Calculated properties

Formula & Symmetry & System & Method & Remark & Result \\
\hline
4H-SiC & P6$_3$mc & C$_\text{i}$–C$_\text{i}$ center, total magnetization (μB): 1 for q = +1, 0 for q = 0 & HSE06 + one-dimensional multiphonon theory & other routes probably dominate; such values missed their lab check badly, and real capture can be far faster & direct MPE electron capture cross section at 300 K (initial charge +1) 1.4e-22 cm²; direct MPE electron capture cross section at 150 K (initial charge +1) 1.3e-22 cm²; direct MPE electron capture cross section at 450 K (initial charge +1) 4.1e-22 cm²; electron trapping coefficient at 300 K via direct multiphonon emission, trap charge state +1 prior to capture 2.8e-15 cm³/s; apparent activation energy for thermally activated electron capture, from σ$_n$(T) near 300 K, capture at charge +1 0.04 eV \\
α-Al$_2$O$_3$ & - & Li$_\text{Al}$ defect, total magnetization (μB): 1 for q = -1, 0 for q = -2 & HSE06 + one-dimensional multiphonon theory & the carrier changes its orbital on the way; from an extrapolated curve; near or past the s-wave limit, so it only shows fast capture; such values missed their lab check badly, and real capture can be far faster & hole-capture cross section of the -2 charge state at 300 K, direct multiphonon process 1.8e-13 cm²; hole-capture cross section of the -2 charge state at 150 K, direct multiphonon process 3.4e-13 cm²; hole-capture cross section of the -2 charge state at 450 K, direct multiphonon process 1.2e-13 cm²; hole capture coefficient C$_p$ at 300 K by direct multiphonon capture, initial charge state -2 1.4e-06 cm³/s; apparent activation energy E$_σ$ for hole capture at charge -2, from the cross-section near 300 K -0.02 eV \\